Crystal & Symmetry & Theory & Remark & ΔH_mix relative to Sn2Ge5Si (Pm) and Sn2Ge5C (Pm) [meV/atom] \\
\hline
monoclinic Sn4Ge10SiC & Pm & GFN1-xTB (tight binding) & doubtful: the cell and its end members may not have kept one structure & -115.3 \\